PET-OMat-S (machine-learned potential) gives the (010) facet of Pt3Ni2Al in Cmmm (film thickness 17.4 Å) a surface energy of 1.9 J m⁻².

r²SCAN+SOC gives the (11-20) facet of Zr2SbP in P6_3/mmc (film thickness 9.5 Å) (remark: doubtful: it includes the strain energy of another functional's geometry) a surface energy of 1.6 J m⁻².

BEEF-vdW predicts that the (001) facet of YZn3 in Pnma (film thickness 5.0 Å) (remark: doubtful: it includes the strain energy of another functional's geometry) has a surface energy of 1.2 J m⁻².

r2SCAN gives the (110) facet of Ag6ZnSn2 in Immm (film thickness 11.4 Å) a surface energy of 0.5 J m⁻².

HISS gives the (110) surface of Nb4VIr5 in P4/mmm (8.0 Å film) (remark: doubtful: it includes the strain energy of another functional's geometry) a surface energy of 3.4 J m⁻².

HSE12 predicts that the (111) facet of Hf2Rh6C in Fm-3m (film thickness 13.7 Å) (remark: doubtful: it includes the strain energy of another functional's geometry) has a surface energy of 2.6 J m⁻².

r²SCAN+SOC gives the (001) facet of ScPdP in Pnma (film thickness 11.2 Å) (remark: doubtful: it includes the strain energy of another functional's geometry) a surface energy of 1.9 J m⁻².

MACE-MPA-0 (machine-learned potential) gives the (110) facet of CoNi4 in I4/m (film thickness 7.8 Å) a surface energy of 2.9 J m⁻².

LDA gives the (100) surface of Ca2CdAsBi in Cmc21 (8.9 Å film) (remark: doubtful: it includes the strain energy of another functional's geometry) a surface energy of 0.8 J m⁻².

HSE06 gives the (10-10) facet of Ti3Mo3Al2 in R32 (film thickness 10.2 Å) (remark: doubtful: it includes the strain energy of another functional's geometry) a surface energy of 2.4 J m⁻².

MACE-MPA-0 (machine-learned potential) predicts that the (100) facet of RhPtNi2 in I-4m2 (film thickness 7.3 Å) has a surface energy of 2.1 J m⁻².

PBEsol gives the (010) facet of RbGaP in C2/m (film thickness 4.0 Å) a surface energy of 0.4 J m⁻².

PBEsol gives the (010) facet of IrCo2Cu2Al5 in C2/m (film thickness 6.0 Å) a surface energy of 1.9 J m⁻².

PET-MAD-S 1.6 (machine-learned potential) predicts that the (100) facet of SrRhGa in P4/nmm (film thickness 4.4 Å) has a surface energy of 1.0 J m⁻².

SevenNet-l3i5 (machine-learned potential) predicts that the (010) facet of Ti3Nb in Amm2 (film thickness 7.9 Å) (remark: doubtful) has a surface energy of 1.5 J m⁻².

SevenNet-0 (machine-learned potential) predicts that the (100) surface of Zr4RhGe in I422 (6.5 Å film) has a surface energy of 1.9 J m⁻².

PBEsol gives the (11-20) facet of Mg2Zn3Se2Te3 in R3m (film thickness 4.3 Å) a surface energy of 0.3 J m⁻².

r2SCAN predicts that the (001) facet of Pd4Au in Immm (film thickness 13.9 Å) has a surface energy of 1.9 J m⁻².

HSE06 predicts that the (001) facet of Pd3CuZn in Cmcm (film thickness 4.0 Å) (remark: doubtful: it includes the strain energy of another functional's geometry) has a surface energy of 1.4 J m⁻².

HSE06 predicts that the (11-20) facet of SrPdP in P-6m2 (film thickness 8.2 Å) (remark: doubtful: it includes the strain energy of another functional's geometry) has a surface energy of 1.0 J m⁻².

PBEsol gives the (001) facet of Sr3Cu2Sn4 in C2/m (film thickness 9.1 Å) a surface energy of 0.8 J m⁻².

PBEsol predicts that the (110) surface of Ta3Nb2Au in P4/mmm (9.4 Å film) has a surface energy of 2.4 J m⁻².

r2SCAN predicts that the (010) facet of Hf2CoAu in P2_1/m (film thickness 8.3 Å) has a surface energy of 2.1 J m⁻².

r²SCAN+rVV10 gives the (110) facet of ScNbO4 in C2/m (film thickness 7.4 Å) a surface energy of 0.9 J m⁻².

LDA gives the (001) facet of NiTi in Pnma (film thickness 10.1 Å) (remark: doubtful: it includes the strain energy of another functional's geometry) a surface energy of 2.4 J m⁻².

r2SCAN gives the (001) surface of Fe2Al3 in I4/mmm (7.1 Å film) a surface energy of 1.3 J m⁻².

HSE06 predicts that the (101) facet of ZrTi4 in I4/m (film thickness 10.5 Å) (remark: doubtful: it includes the strain energy of another functional's geometry) has a surface energy of 2.1 J m⁻².

PET-OMat-S (machine-learned potential) predicts that the (010) facet of In3Se2S2 in C2/m (film thickness 9.6 Å) has a surface energy of 0.3 J m⁻².

HSE06 gives the (010) facet of Ti6Ir5 in Cmmm (film thickness 12.7 Å) (remark: doubtful: it includes the strain energy of another functional's geometry) a surface energy of 2.0 J m⁻².

HSE06 predicts that the (110) facet of TaPd2Zn in P4/mmm (film thickness 6.0 Å) (remark: doubtful: it includes the strain energy of another functional's geometry) has a surface energy of 1.9 J m⁻².

LDA gives the (100) surface of CaRhGa3 in I4mm (12.6 Å film) (remark: doubtful: it includes the strain energy of another functional's geometry) a surface energy of 1.2 J m⁻².

r2SCAN gives the (110) facet of antifluorite Mg2Ge in Fm-3m (film thickness 11.2 Å) a surface energy of 0.9 J m⁻².